{"compound": "bare Cu(100) surface", "system": "surface Cu atom (bonded to H and 8 Cu, and to Si of the adsorbate; 0.1 Å above the adsorbate-free surface's top heavy atom; Cu-Cu 2.45 to 2.68 Å, Cu-adsorbate Si 2.41 Å) beside reacted SiH4 (split into SiH2 (on Cu) and 2 × H (on Cu)), coverage 0.99 per nm²", "method": "PBEsol ΔSCF on r²SCAN+rVV10 geometries", "remark": "its lab check passed, but had no case like this; other products may be lower", "core-level Cu 2p3/2 binding energy (from the Fermi level, calibrated to one measured line) [eV]": 932.95, "core-level Cu 2p3/2 binding-energy shift (relative to the substrate's own line) [eV]": 0.14}